r2SCAN+rVV10 predicts that HfCp(NMe2)3 adsorbed on hydroxylated β-Ga2O3(010), with 5.8 terminal OH and 5.8 bridging OH per nm² (coverage 0.73 per nm², intact) (remark: at best metastable, as a reacted form is lower in r2SCAN+rVV10) has a closest H···N hydrogen-bonding contact, surface O-H as donor of 1.74 Å, a largest change in Hf-N bond length on adsorption of 0.053 Å, a largest change in Hf-C bond length on adsorption of -0.038 Å and a largest change in C-N bond length on adsorption of 0.013 Å.

r2SCAN+rVV10 predicts that aniline adsorbed on AlN(10-10), with one OH on each top Al and one H on each top N (coverage 1.08 per nm², intact) (remark: the surface is metastable, as it has a lower form) has a closest H···N hydrogen-bonding contact, surface O-H as donor of 1.82 Å and a largest change in N-H bond length on adsorption of 0.013 Å.